Relaxed structures from a DFT study of a free-standing (101) film of 8 cation layers cut from polar orthorhombic (Pca21) HfO2; polar axis c, with 2 × (F⁻ added on the positive face and O replaced by F on the negative face) per 36 Å² cell

They can include metastable forms, forms that only their symmetry keeps from distorting, and reference structures, such as a clean host or a free molecule. Many lattices were held, and may come from another functional. Learned potentials proposed many of the starting structures, and made any amorphous part.

A film (4 F, 16 Hf and 30 O atoms), relaxed in r2SCAN+rVV10:
50
Lattice="5.0147 0 0 0 7.2581 0 0 0 30.6" pbc="T T F"
F 0.911 3.951 7.025
F 4.608 1.2 8.859
Hf 1.302 3.952 8.899
O 2.21 5.79 8.905
O 2.207 2.135 8.965
Hf 1.362 0.303 9.349
O 4.492 4.034 9.662
Hf 3.61 2.282 10.657
O 0.322 6.615 10.74
O 2.774 0.32 10.78
O 2.248 3.905 10.836
Hf 3.579 5.585 10.909
O 0.478 1.952 11.296
O 4.487 4.519 12.371
Hf 1.273 0.435 12.551
O 2.794 2.038 12.572
O 2.24 5.718 12.562
Hf 1.328 3.74 12.771
O 4.472 7.248 13.225
O 0.546 2.254 13.925
Hf 3.685 5.649 14.241
O 2.215 0.082 14.432
O 2.75 3.686 14.419
Hf 3.718 1.718 14.533
O 0.545 4.996 14.656
O 4.519 0.268 15.809
Hf 1.349 3.748 16.074
O 2.833 5.431 16.201
O 2.206 1.753 16.287
O 4.537 2.88 16.337
Hf 1.382 7.053 16.294
O 0.5 5.426 17.265
Hf 3.592 1.895 17.839
O 2.28 3.567 17.997
Hf 3.725 5.179 18.09
O 2.746 7.133 18.148
F 0.436 0.851 18.217
O 4.617 3.438 18.929
O 2.705 1.804 19.823
O 2.35 5.219 19.878
O 4.85 6.02 19.946
Hf 1.572 7.22 19.91
Hf 1.279 3.342 20.061
O 0.438 1.438 20.78
Hf 3.647 5.272 21.397
O 5 3.805 21.638
O 2.834 7.167 21.615
Hf 3.784 1.962 21.741
O 2.537 3.571 21.791
F 4.089 1.519 23.575

A film (4 F, 16 Hf and 30 O atoms), relaxed in r2SCAN+rVV10:
50
Lattice="5.0147 0 0 0 7.2581 0 0 0 29.6" pbc="T T F"
F 0.524 5.975 6.997
O 2.048 2.256 7.848
F 4.575 1.254 7.994
Hf 1.38 4.137 8.109
O 2.616 5.789 8.113
Hf 1.39 0.242 8.213
O 4.563 4.025 8.766
Hf 3.665 2.309 9.725
O 0.41 6.668 9.71
O 2.742 0.425 9.757
O 2.258 3.931 9.887
Hf 3.642 5.696 9.964
O 0.456 2.065 10.486
O 4.503 4.559 11.425
Hf 1.315 0.454 11.549
O 2.799 2.071 11.629
O 2.252 5.756 11.573
Hf 1.316 3.764 11.847
O 4.48 0.009 12.164
O 0.557 2.343 13.087
Hf 3.702 5.704 13.277
O 2.211 0.109 13.442
O 2.77 3.728 13.466
Hf 3.708 1.755 13.578
O 0.562 5.047 13.704
O 4.507 0.209 14.737
Hf 1.317 3.739 15.092
O 2.807 5.446 15.24
O 2.2 1.744 15.32
Hf 1.358 7.04 15.3
O 4.51 2.866 15.408
O 0.461 5.433 16.3
Hf 3.535 1.915 16.907
O 2.228 3.577 17.027
Hf 3.686 5.194 17.123
F 0.384 0.842 17.218
O 2.713 7.147 17.19
O 4.558 3.457 17.985
O 2.642 1.821 18.871
O 2.303 5.229 18.912
Hf 1.519 7.229 18.937
O 4.806 6.028 18.989
Hf 1.223 3.364 19.106
O 0.371 1.449 19.793
Hf 3.594 5.285 20.434
O 2.776 7.178 20.646
O 4.947 3.814 20.688
Hf 3.733 1.974 20.78
O 2.484 3.584 20.835
F 4.068 1.506 22.603

A film (4 F, 16 Hf and 30 O atoms), relaxed in r2SCAN+rVV10:
50
Lattice="5.0147 0 0 0 7.2581 0 0 0 30.6" pbc="T T F"
F 0.811 3.951 6.992
F 4.413 1.108 8.793
O 2.037 2.096 8.945
Hf 1.148 3.922 8.874
O 2.049 5.766 8.93
Hf 1.161 0.288 9.384
O 4.319 3.967 9.594
Hf 3.455 2.233 10.605
O 2.637 0.274 10.765
O 2.075 3.855 10.821
Hf 3.403 5.534 10.831
O 0.163 6.513 10.756
O 0.331 1.787 11.175
O 4.351 4.439 12.297
O 2.655 1.994 12.525
O 2.142 5.701 12.544
Hf 1.163 0.399 12.556
Hf 1.192 3.724 12.779
O 4.401 7.203 13.332
O 0.423 2.192 13.842
Hf 3.599 5.535 14.165
O 2.693 3.643 14.373
O 2.145 0.079 14.461
Hf 3.587 1.673 14.457
O 0.459 4.864 14.578
O 4.574 0.695 16.022
Hf 1.447 3.886 16.143
O 2.888 5.481 16.139
O 2.34 1.917 16.227
Hf 1.434 0.024 16.434
O 4.611 3.368 16.758
O 0.632 5.615 17.268
Hf 3.841 1.836 17.821
Hf 3.87 5.161 18.044
O 2.378 3.566 18.075
O 2.891 7.117 18.055
O 0.682 1.12 18.303
O 4.702 3.774 19.425
Hf 1.63 0.026 19.769
O 2.958 1.705 19.779
O 2.396 5.287 19.835
O 4.87 6.306 19.844
Hf 1.578 3.327 19.996
O 0.714 1.594 21.006
Hf 3.872 5.273 21.217
Hf 3.885 1.638 21.726
O 2.996 3.464 21.656
O 2.984 7.053 21.671
F 0.62 4.452 21.81
F 4.223 1.61 23.608
